{"formula": "hydrogen-passivated silicon (110) surface outside the reaction site", "case": "reaction Ge2H6(g) → GeH3* + GeH3* (dissociative adsorption; GeH3 goes to the Si atom and GeH3 to the Ge atom) at two bonded surface atoms (bare Si and bare Ge), 1.25 nm² cell", "xc": "r2SCAN+rVV10", "remark": "not checked against measurements; other bonds change too; the product isn't quite the equation's", "E(product) − E(separated reactants) [eV]": -0.88}
{"formula": "H-transfer step from adsorbed CH3C(O)O to the Ir(211) surface, CH3C(O)O* → CH2C(O)O* + H*", "xc": "rev-vdW-DF2", "remark": "not checked against measurements", "reaction energy E_rxn, non-interacting separate adsorbates [eV]": 0.27}
{"formula": "amorphous Si3N4, surface groups: 4.3 NH2/nm² + 4.3 NH/nm²", "case": "reaction N-H* + PH2(tBu) → N-PH(tBu)* + H2 (PH2(tBu) = (tert-butyl)phosphine), 1.16 nm² cell", "xc": "rev-vdW-DF2//r2SCAN+rVV10", "remark": "not checked against measurements; its edge-sharing tetrahedra may be unusually reactive; one patch of a glass that a learned potential made; the slab has a lower form", "reaction energy with the products still adsorbed, referenced to the separated reactants [eV]": -0.14, "reaction energy between isolated reactants and isolated products [eV]": -0.06, "ΔE_des (gaseous product) [eV]": 0.08}
{"formula": "surface step CuCl* + Si* → Cu* + SiCl* on a Cu(111) surface", "xc": "optB88-vdW//rev-vdW-DF2", "remark": "this method puts whole depositions too far uphill", "reaction energy E_rxn, non-interacting separate adsorbates [eV]": -0.18}
{"formula": "the reaction W(C2H5)* → W* + C2H5* on W(110)", "xc": "RPBE//rev-vdW-DF2", "remark": "this method puts whole depositions too far uphill", "reaction energy E_rxn, non-interacting separate adsorbates [eV]": -0.13}
{"formula": "elementary step CH2C(C)CH2O* + O* → CH2C(C)CHO* + OH* on Ru(10-15)", "xc": "r2SCAN+rVV10//rev-vdW-DF2", "remark": "not checked against measurements", "reaction energy E_rxn, non-interacting separate adsorbates [eV]": 0.05}
{"formula": "the reaction CH2C* → CH2* + C* on Co/Si-terminated CoSi(100)", "xc": "rev-vdW-DF2", "remark": "not checked against measurements; the surface itself rearranges", "reaction energy E_rxn, non-interacting separate adsorbates [eV]": 1.01}
{"formula": "the reaction Al(N(CH3)3)* → Al* + N(CH3)3* on Al-terminated RuAl(100)", "xc": "RPBE//rev-vdW-DF2", "remark": "this method puts whole depositions too far uphill", "reaction energy E_rxn, non-interacting separate adsorbates [eV]": -0.13}
{"formula": "reaction NbCp(CO)2* → Nb(CO)2* + (Cp)* on Si-terminated NbSi2(10-12)", "xc": "rev-vdW-DF2", "remark": "this method puts whole depositions too far uphill", "reaction energy E_rxn, non-interacting separate adsorbates [eV]": 1.07}
{"formula": "the reaction BF2* → BF* + F* on Mo(321)", "xc": "RPBE//rev-vdW-DF2", "remark": "not checked against measurements", "reaction energy E_rxn, non-interacting separate adsorbates [eV]": -1.26}
{"formula": "a-SiCN:H with 39 at.% H (modeled as Si36N22C28H54)", "case": "reaction Si-C + CH3OH → Si-OCH3 + H-C of one molecule with one Si-C bond, at one 1.89 Å bond picked for a low product, with the attacked Si bonded to 1 H, 1 N and 2 C, and the leaving C to 1 H and 3 Si at angles of 90°, 110° and 146° to the bond", "xc": "rev-vdW-DF2 on r2SCAN+rVV10 geometries", "remark": "the same calculation in r2SCAN+rVV10 missed its lab check on reaction energies; the glass is a bond-switching model", "reaction energy relative to the gas-phase molecule and the pristine glass (negative = exothermic) [eV]": -2.06}
{"formula": "the reaction CHC(CF3)O* → CC(CF3)O* + H* on Rh(211)", "xc": "RPBE//rev-vdW-DF2", "remark": "not checked against measurements", "reaction energy E_rxn, non-interacting separate adsorbates [eV]": -0.38}
{"formula": "the reaction AlH(CH3)2Br* → AlH(CH3)Br* + CH3* on Al/Sc-terminated Al3Sc(111)", "xc": "rev-vdW-DF2", "remark": "this method puts whole depositions too far uphill", "reaction energy E_rxn, non-interacting separate adsorbates [eV]": -0.02}
{"formula": "methylated a-SiO2 slab modeling SiOCH, bearing 2.8 Si-CH3 groups and 1.4 OH groups per nm²", "case": "reaction O-H* + Ru(acac)2(CO)2 → O-Ru(acac)(CO)2* + Hacac (Ru(acac)2(CO)2 = bis(acetylacetonato)dicarbonylruthenium), 1.45 nm² cell", "xc": "rev-vdW-DF2//r2SCAN+rVV10", "remark": "not checked against measurements; one patch of a glass that a learned potential made; the slab may have a lower form", "reaction energy with the products still adsorbed, referenced to the separated reactants [eV]": -0.57, "reaction energy between isolated reactants and isolated products [eV]": 1.07, "reaction energy from the separated reactants to the separated products, with the surface annealed [eV]": 0.80, "ΔE_des (gaseous product) [eV]": 1.64}
{"formula": "C–C scission step star-C4* → CCC* + C* on the Si-terminated (10-12) facet of TaSi2", "case": "star-C4: three bare carbon atoms around a fourth", "xc": "r2SCAN+rVV10//rev-vdW-DF2", "remark": "not checked against measurements; the surface itself rearranges", "reaction energy E_rxn, non-interacting separate adsorbates [eV]": 0.34}
{"formula": "amorphous Al2O3 with 7.2 OH/nm²", "case": "reaction O-H* + PH3 → O-PH2* + H2, 1.11 nm² cell", "xc": "ωB97M-V//r2SCAN+rVV10", "remark": "not checked against measurements; one patch of a glass that a learned potential made; other bonds change too; the slab has a lower form", "reaction energy with the products still adsorbed, referenced to the separated reactants [eV]": -0.18, "reaction energy between isolated reactants and isolated products [eV]": -0.10, "ΔE_des (gaseous product) [eV]": 0.07}